First-principles data

[hybrid DFT (HSE06)] AlNb4C2As (P-6m2): calculated Eg = 0.00 eV
[DFT (PBEsol)] InAl2Ca2 (Immm): calculated Eg = 0.00 eV
[WC] AlVTi2C2 (P3m1), using the Ti2NbAlC2 cell parameters: calculated Eg = 0.00 eV
[OFR2] Ti2SiC (P63/mmc): calculated Eg = 0.00 eV
[hybrid DFT (HSE06)] rhombohedral nickel carbide, biaxial ε∥ = +1.2%, (0001) plane: calculated Eg = 0.00 eV
[optB88-vdW+U] Sn2ZnLu (P4/nmm): calculated Eg = 0.00 eV
[rVV10] SBr (Aea2) (remark: doubtful: it relaxed to a cell whose proportions differ from the given one's by over 8%): calculated Eg = 1.48 eV
[DSH] zinc silicon nitride (R3m), at 2.5 GPa: calculated Eg = 2.36 eV
[HISS] AuCNS (Pnnm): calculated Eg = 2.76 eV
[PBEsol+DMFT] Al4Fe5Si (P4/mmm), biaxial ε∥ = -1.5%, (110) plane: calculated Eg = 0.00 eV
[hybrid DFT (HSE06)] Bi2TlIn (I-42d): calculated Eg = 0.00 eV
[DFT (r2SCAN)] Al2PAs (R3m), biaxial ε∥ = +0.75%, (0001) plane: calculated Eg = 1.78 eV
[SCAN] CaMg2Ni2 (I4/mmm): calculated Eg = 0.00 eV
[DFT (LDA)] Sc2SiTe (R3m), using the Sc2GeTe cell parameters: calculated Eg = 0.00 eV
[rMGGAC] TaPtGa (F-43m): calculated Eg = 1.33 eV
[hybrid DFT (HSE06)] Ga7AlAs7Bi (R3m): calculated Eg = 0.00 eV
[PBEsol+DMFT] ZrTi3S8 (R-3m), at 6 GPa: calculated Eg = 0.27 eV
[PBEsol+SOC] Ti2Te3 (R-3m): calculated Eg = 0.00 eV
[DFT (r2SCAN)] Sn3SeS2 (C2/m): calculated Eg = 0.00 eV
[hybrid DFT (HSE06)] ScYLi2SeS3 (Pm): calculated Eg = 2.55 eV
[DD-PBE0] lithium hexafluoroarsenate (Fm-3m), using the LiPF6 cell parameters: calculated Eg = 13.06 eV
[HISS+SOC] W3SiGe5 (C2): calculated Eg = 0.00 eV
[DFT (PBEsol)] In2SnAu (Pm), using the AuAgIn2 cell parameters (remark: doubtful: it relaxed to a cell whose proportions differ from the given one's by over 8%): calculated Eg = 0.00 eV
[GW (G0W0@HSE06)] V2MoO8 (Cmm2), -2.25% uniaxial strain along [010]: calculated Eg = 2.84 eV